First-principles data

HCl/wz-ZnO(10-10) adsorption system (3.0 molecules nm⁻², initially bare surface), reaction HCl(g) → HCl(surface, split or whole), surface area of 1.34 nm² per cell by RPA@PBEsol//r²SCAN+rVV10 (remark: not checked against measurements) => mean energy change of the reaction on going from zero to this coverage -2.13 eV
hydrogen interstitial defect in amorphous In-Ga-Zn oxide of metal composition In:Ga:Zn = 2:1:3, 162-atom model no. 2 by DD-PBE0 (remark: a learned potential made the glass; not checked against measurements) => +1/-1 charge-state transition level measured downward from the CBM (each charge at its preferred site, non-hydride configurations excluded at -1) -0.64 eV, energy of the conduction band minimum relative to the (+1/-1) transition level, between each charge state's most favourable site -0.34 eV